* Y3Rh4Hg (R-3m): r2SCAN formation energy -0.73 eV/atom
* Zr4N5 (C2/m): r2SCAN formation energy -1.85 eV/atom
* SnTiO4 (Cmmm, #65): HSE06 formation energy -2.41 eV/atom
* ordered Ba1.5Sr0.5LuBiO6 (P-4m2, #115): r2SCAN formation energy -2.65 eV/atom
* PrPS (Pnma): r2SCAN+rVV10 formation energy -1.82 eV/atom
* In2Mg2SeS4 (P-3m1, #164): HSE06+D3 formation energy -1.09 eV/atom
* YAlSe3 (Cmcm): r2SCAN+rVV10 formation energy -1.54 eV/atom
* MgBa4 (I4/mmm, #139): PBEsol formation energy -0.01 eV/atom